compound & symmetry & system & method & remark & result \\
\hline
bare Pt(111) & - & reaction InMe3 → InMe2* + Me* (dissociative adsorption), 1.07 nm² cell & r2SCAN+rVV10 & not checked against measurements; its electronic state is in doubt & overall reaction energy, from the separated reactants to the product -3.17 eV \\
a-SiO$_2$ (1.4 free OH nm⁻²) & - & etch step (*O)3Si(OH) + HF(g) + NH3(g) → (*O)2SiF(OH) + *OH + NH3(g) (HF breaking the Si-O back bond, with NH3 as the proton's relay), at the Si that starts bonded to O at 1.62, O at 1.63, O at 1.65 and O at 1.66 Å, whose 1.66 Å bond breaks, 1.45 nm² cell & HSE06-D3(BJ)//r2SCAN+rVV10 with a ωB97M-V cluster correction & r2SCAN+rVV10 missed its lab check on barriers; a higher saddle may lie on the way; one patch of a glass that a learned potential made; one site of one small amorphous model; the saddle covers only a later part of the step; the saddle may be that of another motion; the surface is metastable, as it has a lower form & E$_a$ from the start of the path 0.25 eV; transition-state energy minus the sum of the isolated reactant energies -1.43 eV \\
BeO & P6$_3$mc & wurtzite structure, in tension along [10-10], other stresses relaxed & r²SCAN & - & transverse strain perpendicular to the loading direction and to [-12-10] at 1% tensile strain -0.1 %; transverse strain perpendicular to the loading direction and to [-12-10] at 2.5% tensile strain -0.4 %; transverse strain perpendicular to the loading direction and to [-12-10] at 5% tensile strain -0.8 %; transverse strain perpendicular to the loading direction and to [-12-10] at 7.5% tensile strain -1.2 %; transverse strain perpendicular to the loading direction and to [-12-10] at 10% tensile strain -1.6 %; transverse strain perpendicular to the loading direction and to [-12-10] at 12.5% tensile strain -1.9 % \\
amorphous Ga-Zn oxide (Ga:Zn = 2:1) & - & O atom (bonded to 2 Ga and 1 Zn; 3.71 Å from the defect) at interstitial H (charge +1; as a hydroxyl; nearest metals Ga at 2.3 Å, Zn at 2.5 Å, Zn at 2.5 Å, Ga at 2.9 Å and Ga at 3.1 Å) & LAK on r2SCAN geometries & such values missed their lab check; a learned potential made the glass & oxygen-17 quadrupolar coupling C_Q 4.78 MHz \\
OH-terminated m-HfO$_2$(001) (7.6 bridging OH nm⁻²) & - & C atom (in C9H21O3Ti; bonded to H, O and 2 C; one of 3 alike) of the adsorbed product of the step O-H* + Ti(OiPr)4 → O-Ti(OiPr)3* + iPrOH, coverage 0.95 per nm² & HSE06 ΔSCF on r2SCAN+rVV10 geometries & not checked against measurements; the product may have lower forms & core-level C 1s binding-energy shift (relative to C bonded to H, O and 2 C in gaseous Ti(OiPr)4) -0.33 eV \\
(110) surface of ZnF$_2$ & - & ligand transfer F* + SiBr4 → Br* + SiFBr3, which hands Br to a top Zn atom (originally bonded to 5 F), 1.65 nm² cell & transition-state theory on rev-vdW-DF2//r2SCAN+rVV10 & r2SCAN+rVV10 missed its lab check on barriers & log10 of the rate in s⁻¹ at which a free site reacts over the barrier with the gas at 1 Torr, 150 °C 0.5; log10 of the rate in s⁻¹ at which a free site reacts over the barrier with the gas at 1 Torr, 250 °C 0.4; log10 of the rate in s⁻¹ at which a free site reacts over the barrier with the gas at 1 Torr, 350 °C 0.4; log10 of the kinetic constant in s⁻¹ for the adsorbed molecule passing over the barrier at 150 °C 4.9; log10 of the kinetic constant in s⁻¹ for the adsorbed molecule passing over the barrier at 250 °C 6.3; log10 of the kinetic constant in s⁻¹ for the adsorbed molecule passing over the barrier at 350 °C 7.2 \\
Ge–O bond-breaking reaction in aqueous OH⁻ etching of SiGe oxide, modeled by the Ge(OH)$_2$F-OSiH$_3$ cluster & - & 3 further explicit waters, etchant at 1 mol/L, an alternative to the lowest path found, associative path & ωB97M-V/SMD//B3LYP-D4 & this method missed its lab check & Δ‡G at 25 °C (greatest increase from the reactants or any preceding local minimum) 52.3 kJ/mol \\
surface-hydroxylated (0001) α-Al$_2$O$_3$ (areal density of bridging OH = 15.3 nm⁻²) & - & surface O atom (bonded to 2 Al, and to Ta of the adsorbate; 0.1 Å above the adsorbate-free surface's top heavy atom; one of 2 alike) beside the adsorbed product of the step O-H* + O-TaCl4* → (O)2TaCl3* + HCl (earlier: TaCl5 binds at O-H and loses Cl as HCl), coverage 0.73 per nm² & HSE06 ΔSCF on r2SCAN+rVV10 geometries & its lab check passed, but had no case like this; the product may have lower forms & BE(O 1s) relative to E$_{vac}$ of the surface prior to adsorption (single-line experimental calibration) 534.47 eV; O 1s BE shift from the substrate signal 0.32 eV \\
V_Ge near the pseudomorphic Ge/Si(001) interface & - & 2.2 Å into the Ge from interface 1, at a site bonded to 4 Ge & TASK & one site in one model; shallow levels aren't counted & equilibrium trap charge state with E$_F$ at E$_v$ of Ge -1 e; most stable charge state for a Fermi level at the Ge conduction-band edge -2 e \\
a-InZnO (In:Zn = 2:1) & - & O atom (bonded to 3 In and 1 Zn at 2.02 to 2.22 Å), defect-free, quenched sample 5 & HSE06 on r2SCAN geometries & such values missed their lab check; a learned potential made the glass; the sign means little, as η is near 1 & oxygen-17 quadrupolar coupling C_Q 1.77 MHz \\
amorphous multicomponent oxide with In, Ga and Zn cations in a mole ratio of 3:2:1 & - & O atom (of a hydroxyl; neighbours Zn at 2.04 Å (which has 5 O), Zn at 2.15 Å (3 O), In at 2.51 Å (6 O); H at 0.993 Å; 0.99 Å from the defect) at interstitial H (charge -1; as a hydroxyl; nearest metals Zn at 2.2 Å, Zn at 2.4 Å, Zn at 2.5 Å, In at 3.0 Å and In at 3.1 Å) & HSE06 ΔSCF on r2SCAN geometries & a learned potential made the glass; the structure isn't a minimum in HSE06; it may ionize in a larger cell; metals trap two of the electrons, and in HSE06 such forms are almost never as stable as charge +1; without the cell's charged background, about 0.2 eV higher per unit of positive charge & O 1s chemical shift in binding energy, referenced to the average of all O sites in the defect-free film 0.49 eV \\
4H-SiC & P63mc & vanadium (V, which isn't a vacancy) on Si's site next to a vacancy of Si, 4H polytype, charge -2, spin 1/2, on the hexagonal site of Si and the quasi-cubic site of Si, about C1 symmetry, nucleus: C with 3 Si at 1.82 to 1.83 Å, with the most spin & r2SCAN on HSE06 geometries & the ground state is unsure & atomic spin population (Voronoi partitioning) 0.598 electrons \\
a-InGaO (In:Ga = 2:1) & - & In atom (bonded to 6 O; to 5 O without the defect; 3.80 Å from the defect) at an O vacancy holding one H (charge +1; as H on metal; the missing O was bonded to 2 In and 2 Ga; nearest metals In at 1.9 Å, Ga at 2.0 Å, In at 2.1 Å, Ga at 2.9 Å and Ga at 3.6 Å) & r²SCAN & not checked against measurements; a learned potential made the glass; includes a lasting rearrangement of the glass; without the cell's charged background, about 0.2 eV higher per unit of positive charge; with the core hole its sign may differ & In 1s binding energy shift without final-state effects, relative to the In average in the defect-free film -0.65 eV; initial-state In 1s core-level binding energy shift relative to the same atom in the defect-free structure -0.48 eV \\
ZnGaInO$_4$ & P2/m & Li$_{Zn}$-Li$_{Zn}$ complex, with its cations ordered, net spin 1 μB at charge -1 and 0 μB at charge -2 & DD-r2SCAN & the pair isn't bound at some charges; such barriers missed their lab check, and real ones can be far lower & classical activation energy for electron capture at charge -1, from the CC diagram 0.05 eV \\
bare Co(0001) & - & F atom (in F2S; bonded to S; one of 2 alike) of reacted SF4 (split into F2S (on Co) and 2 × F (on Co)), coverage 1.19 per nm² & r2SCAN ΔSCF on r2SCAN+rVV10 geometries & not checked against measurements; other products may be lower & ΔE$_B$(F 1s) + Φ(adsorbate-free surface), relative to the average over 4 F bonded to S in gaseous SF$_4$ -4.52 eV; initial-state part of the F 1s shift (relative to F bonded to S in gaseous SF4, a mean over 4 such atoms, after adding the adsorbate-free surface's work function) -0.73 eV; final-state (screening) part of the F 1s shift (relative to F bonded to S in gaseous SF4, a mean over 4 such atoms, after adding the adsorbate-free surface's work function) -3.79 eV \\
clean bixbyite Y$_2$O$_3$(111) with 6.2 O/nm² exchanged for S & - & 1.94 nm² cell & r2SCAN+rVV10 & a rebuilt layer, which a real surface needn't reach & mean net atomic charge (Bader) before modification, surface Y that gains 1 added S neighbours 2.19 e; q_Y from Bader analysis, averaged over surface Y with 1 bonded added S, after modification 2.15 e; mean interatomic distance, prior to modification, along the Y–O back bonds that stay intact, for surface Y binding 1 added S 2.266 Å; mean interatomic distance along intact Y–O back bonds in the modified surface, for surface Y binding 1 added S 2.244 Å \\